Calculated properties

Hf5SnSb2 (I4/mcm) | r2SCAN | unscreened free-carrier plasma energy ħω_p: 2.32 eV | minimum unscreened plasma energy over polarizations: 1.85 eV | lowest plasmon energy ħω_pl: 17.86 eV | solar absorptance α$_{s}$ (opaque): 47 % | visible light transmittance of a 10 nm film: 30 % | width of the hyperbolic frequency range: 0.00 eV